Computed values

## Ga1 In3 Se3 Te1 (#6)
DSH results
calculated band gap: 1.60 eV

## Al4 Pt1 Rh3 (#47), at 3 GPa
WC results
density of states within about 0.2 eV of the Fermi level: 0.271 states/eV per atom

## Cd2 Mg1 Te8 Zn5 (#156)
PBEsol results
volume: 30.1 Å³/atom

## O6 Pb1 Ra1 W1 (#149)
r2SCAN results
mean electron mass: 0.46 m_e

## As3 B1 In6 P4 (#160)
PET-OMat-S (machine-learned potential) results
shear modulus (Hill average): 27.75 GPa
Young's modulus (Hill average): 71.76 GPa
elastic constant C11: 92.08 GPa
elastic constant C12: 42.35 GPa
elastic constant C13: 32.56 GPa
elastic constant C33: 123.3 GPa

## Hf3 Mg1 O4 (#221)
HSE06 results
density of states within about 0.2 eV of the Fermi level: 0.476 states/eV per atom

## InAlTe3 (P21/m)
PBEsol results
lowest optical phonon at the zone centre (negative if imaginary): 19.66 cm⁻¹

## Au2 Ba2 Sn1 (#71), +3% biaxial strain in the (100) plane
MACE-MPA-0 (machine-learned potential) results
energy relative to the unstrained cell: 8.874 meV/atom
mean in-plane stress, positive in tension: 1.428 GPa

## BaAgAuS2 (Cmme)
PET-OMAD-S (machine-learned potential) results
energy of formation: -0.89 eV/atom

## H1 K1 Na1 Sb1 (#156)
PBEsol results
elastic Debye temperature: 175.8 K

## FeRuSi2 (P4/mmm)
HSE12 results
calculated band gap: 0.00 eV

## In1 Mg6 Sn1 (#123)
PBEsol results
volume: 22.0 Å³/atom

## Ge3 Pb1 Si1 (#44)
HSE06 results
volume: 25.4 Å³/atom

## CaPd3B (P4mm)
HSE06 results
remark: without LO-TO splitting
top optical phonon: 482 cm-1

## Ge1 La2 Ru1 (#38)
rMS-RPBEl results
energy of formation: -0.53 eV/atom

## B2 PdAl (Pm-3m)
MEAM (force field) results
volume: 13.2 Å³/atom